r2SCAN+rVV10 run on unsupported (001) nanosheet comprising 12 cationic layers of orthorhombic Pca21-HfO2, polar axis [001], adsorbed species: OH⁻ (positive face) and H⁺ (negative face), 1 each per 26 Å² (remark: the same calculation in HSE06 missed its lab check; sensitive to the arrangement of H; the k-mesh can miss a band edge) finished: ionisation energy (from the bulk band edge, polarization's positive face) = 7.15 eV, ionisation energy (from the bulk band edge, polarization's negative face) = 6.50 eV
HSE06 on r2SCAN+rVV10 geometries run on unsupported (101) nanosheet comprising 3 cationic layers of orthorhombic Pca21-Hf0.5Zr0.5O2, clean slab, c as the polar axis, Hf layers alternating with Zr layers, sides named by the initial, as-cut polarization (remark: not checked against measurements; the film left that phase as it relaxed, and what it became depends on the search; the k-mesh can miss a band edge) finished: ionisation energy (polarization's positive face) = 7.82 eV, ionisation energy (polarization's negative face) = 7.74 eV, electron affinity (polarization's positive face) = 2.86 eV, electron affinity (polarization's negative face) = 2.78 eV, calculated band gap (counting any surface states) = 4.96 eV
HSE06 on r2SCAN+rVV10 geometries run on a free-standing (001) film of 3 cation layers cut from polar orthorhombic (Pca21) ZrO2, polar axis c, with 1 × (F⁻ added on the positive face and O replaced by F on the negative face) per 27 Å² cell (remark: not checked against measurements; the k-mesh can miss a band edge) finished: ionisation energy (polarization's positive face) = 6.68 eV, ionisation energy (polarization's negative face) = 8.11 eV, electron affinity (polarization's positive face) = 2.17 eV, electron affinity (polarization's negative face) = 3.60 eV, calculated band gap (counting any surface states) = 4.51 eV